Computed values

| formula | system | functional | remark | lattice contribution to the thermal conductivity at 200 K [W/m-K] | lattice contribution to the thermal conductivity at 400 K [W/m-K] | lattice contribution to the thermal conductivity at 600 K [W/m-K] |
|---|---|---|---|---|---|---|
| 3C-silicon carbide | Gd_C, defect charge +3, Gd in a relaxed off-site position, scattering by free carriers excluded, 1e20 defects per cm³ | HSE06 (partly with r2SCAN force constants) + T-matrix and Boltzmann transport | the same calculation in r2SCAN missed its lab check on dopants that give free carriers; the defect's scattering is probably a little low; may not be converged in the phonon mesh; from a small supercell, whose images affect the defect strongly | 115 | 90.9 | 75.0 |